1. AlN:Ca,Si (16.7 and 16.7 cat%, respectively), layered hexagonal structure with the layers fixed flat, in-plane lattice fixed to that of wurtzite (0001) at 0% biaxial strain, one Al32Ca8Si8N48 special quasirandom structure: r2SCAN+rVV10 mean Bader charge of Al 2.51 e, mean Bader charge of Ca 1.39 e, mean Bader charge of Si 3.11 e, mean Bader charge of N -2.42 e
2. nitrogen-deficient layered hexagonal AlN (no buckling allowed) with Mg at a cation fraction of 6.25% compensated by vacancies at 2.08% of the nitrogen positions, fully relaxed Al45Mg3N47 supercell, one special quasi-random structure: r2SCAN+rVV10 mean Bader charge of Al 2.52 e, mean Bader charge of Mg 1.70 e, mean Bader charge of N -2.52 e